Computed values

bare NiAl(110), surface Ni atom (bonded to 6 Al and 4 Ni, and to Ga of the adsorbate; 0.2 Å below the adsorbate-free surface's top heavy atom) beside intact adsorbed GaEt3, coverage 1.08 per nm²; r²SCAN+rVV10 (remark: at best metastable, as a reacted form is lower); length of the shortest nickel–aluminum bond: 2.39 Å; longest Ni–Al bond length: 2.51 Å; smallest bonded Ni–Ni distance: 2.76 Å; upper end of the Ni–Ni bond-length range: 2.90 Å; nickel–gallium bond distance to the adsorbate: 2.49 Å